Calculated properties

1. trigonal Cd3 Hg1 S3 Se1 (P3m1): PBEsol mean electron mass 0.05 m_e